First-principles data

monoclinic In3AsSb2 [Cm], Cm ordered phase | LDA (remark: doubtful: it includes the strain energy of another functional's geometry) | ΔE vs. Imm2 order: -0.002 meV per atom